DFT results

CsRbHCl (R3m) by DFT (PBEsol) -> formation enthalpy -1.09 eV per atom
tetragonal Ag2CoAl3 (P4/mmm), constrained to the Ir2CoAl3 lattice by r2SCAN meta-GGA -> density of states within about 0.2 eV of the Fermi energy 0.399 states/eV per atom
tetragonal BeAg2PbSe4 (I-4) by r2SCAN meta-GGA -> lowest optical phonon frequency at Γ (imaginary shown as negative) 26.71 cm⁻¹
Ag (Fm-3m), +1.6% uniaxial strain along [111] by AM05 -> ρλ perpendicular to the c-axis 8.377 10⁻¹⁶ Ω m², (ρλ)_c 8.491 10⁻¹⁶ Ω m², E_strain 1.693 meV per atom, axial stress under uniaxial loading (tensile positive) 2.380 GPa
monoclinic Ta2NbRu6Pt3 (C2/m), pressurized to 6 GPa by r2SCAN meta-GGA -> computed E_gap 0.00 eV
orthorhombic YMgAl (Imma) by MS2 -> volume 22.6 Å³/atom
Lu3AgO6 (P-1) by HSE12 -> θ_D^el 407.1 K
trigonal HfSeTe (P3m1), pressurized to 6 GPa by r2SCAN+D3(BJ) -> lowest optical phonon frequency at Γ (imaginary shown as negative) 29.35 cm⁻¹
HfV2C3 (P-3m1) by r2SCAN meta-GGA -> (ρλ)_c 17.94 10⁻¹⁶ Ω m²
BaAu2GaGe (I-4m2), -2.25% biaxial strain in the (110) plane, other dimensions held by r2SCAN+SOC -> computed E_gap 0.00 eV
tetragonal MoPdNi2Ge2 (P4mm), -1.5% uniaxial deformation along [001] by r2SCAN meta-GGA -> volume 13.5 Å³/atom
wolframite-type GaTaO4, -1% uniaxial deformation along [100] by DFT (PBEsol) (remark: without LO-TO splitting) -> top zone-centre optical mode 825 cm⁻¹